DFT results

At the PBE+D3(BJ) level, MgSnO2 in P4mm shows an atomic volume of 17.1 Å3/atom.
At the DFT (r2SCAN) level, orthorhombic Fe4Pt3Pd in Cmmm, #65 (+1% biaxial strain parallel to (010)) shows a density of states N(E) averaged over approximately E_F ± 0.2 eV of 0.639 states/eV per atom, a spin polarization near the Fermi level of -53.34 % and a highest spin magnetic moment among all atomic sites of 3.262 Bohr magnetons.
At the DFT-PBEsol level, a sheet of ZnSiCl6 shows a conduction band minimum below the vacuum level of 3.63 eV.
At the DFT-PBEsol level, monoclinic Ta4Co7Cu in C2/m, #12 shows an a-axis length of 8.124 Å, a lattice parameter b of 4.741 Å, a lattice parameter c of 8.203 Å, a volumetric mass density of 13.40 g/cc, an average nearest-neighbor distance ⟨d_NN⟩ of 2.472 Å and a β angle of the conventional unit cell of 109.7 deg.